According to r²SCAN, Ni6Zn2C [P4/mmm] has a formation energy of -0.1 eV atom⁻¹.